Simulation summary

Within PBEsol, TiRhAs (P-62m) (remark: without LO-TO splitting) is found to have a highest-frequency Γ mode without LO–TO splitting of 277 1/cm.
A Li-for-Cu substitution (LiCu) (site 1 of 2) in ordered Cu3In0.5Ga0.5 (P-6m2) (1/36 substitution) was studied in PBEsol, where its substitutional energy equals -0.35 eV.
Within r2SCAN, Nb4Mo3Ru (Pmmm) is found to have a cell length a of 3.197 Å, a unit-cell parameter b of 4.543 Å, a unit-cell edge length c of 9.067 Å, a ρ_calc of 9.588 g/cc, an average nearest-neighbour interatomic distance of 2.760 Å and an average nearest-neighbor distance around Ru (CN = 8) of 2.771 Å.
A N-for-O substitution (NO) (site 4 of 6) in CdZn2O3 (Pm) (x_N = 4.17%) was studied in BLYP, where its total spin magnetic moment of the cell equals 1 μB and its largest local magnetic moment (spin contribution) equals 0.571 μB.
Al substituting for Nb in NbAu2 (P6/mmm) (1 in 9) was studied in PBEsol, where its N(E) within ~0.4 eV of EF equals 0.430 states/eV per atom.
Within r2SCAN, the (110) surface plane of Ta3Au (P4/mmm) (thickness t = 4.8 Å) is found to have an average nearest-neighbour interatomic distance of 2.685 Å, a film thickness (nucleus to nucleus) of 2.445 Å and a shortest nearest-neighbor distance of 2.628 Å.
Within HSE06, the (110) surface of LaYAgZn (F-43m) (10.3 Å film) (remark: doubtful: it includes the strain energy of another functional's geometry) is found to have a surface formation energy of 0.92 J m⁻².
Within r2SCAN, the (100) surface plane of manganese aluminum germanide (Pnma) (thickness t = 12.4 Å) is found to have a surface formation energy of 1.49 J m⁻².
The (11-20) surface of KBrF6 (R-3m) (11.5 Å film) was studied in r2SCAN+rVV10, where its calculated Eg equals 4.03 eV.
A neutral Zn vacancy (VZn) (12-fold site) in Au2Zn2Al (P2/c) (pure-element reservoirs, 30-atom supercell) was studied in PET-MAD-S 1.6 (machine-learned potential) (remark: doubtful), where its energy of formation equals 0.62 eV.
A film, in (100) orientation, of V6Mo (~9 Å thick ({332} of the parent cubic lattice), outermost V replaced by Nb) was studied in BEEF-vdW, where its N(E) within ~0.2 eV of EF equals 1.333 states/eV per atom.
The (100) surface of BaAuSn3 (I4mm) (10.0 Å film) was studied in mBEEF (remark: doubtful: it includes the strain energy of another functional's geometry), where its surface formation energy equals 0.48 J m⁻².
Within PBEsol, a neutral Ga vacancy (VGa) (5-fold site) in CaAuZnGa2 (Imm2) (pure-element reservoirs, 25-atom supercell) is found to have an energy of formation of 1.31 eV.
Within r2SCAN+rVV10, a neutral Mn vacancy (VMn) (next to 4 Mn and 8 Pd) in Mn3Pd4Zn (I4/mmm) (pure-element reservoirs, 32-atom supercell) (remark: doubtful: it includes the strain energy of another functional's geometry) is found to have an energy of formation of 2.14 eV.
Within LDA (VWN), ordered BaSn0.5Si0.5S3 (C2) (remark: doubtful: it includes the strain energy of another functional's geometry) is found to have a ΔH_mix relative to BaSiS3 (C2/m) and BaSnS3 (C2/m) of 19.92 meV/atom.
Within HSE06+D3, Bi5AsSb2Se4Te8 (Pm) is found to have a ρ_calc of 7.132 g/cc, an average nearest-neighbour interatomic distance of 2.904 Å, a cell length a of 7.363 Å, a unit-cell parameter b of 4.214 Å, a unit-cell edge length c of 20.41 Å and a ∠(a, c) of the conventional cell of 96.91 degrees.